Calculations on Li2AsPS6 in Cm, #8 (under biaxial strain of +3% in the (100) plane) with DFT-PBE yield a hole mass (harmonic mean over directions) of 1.103 m_e, an energy relative to the unstrained cell of 2.526 meV/atom and a mean in-plane stress, positive in tension of 0.551 GPa.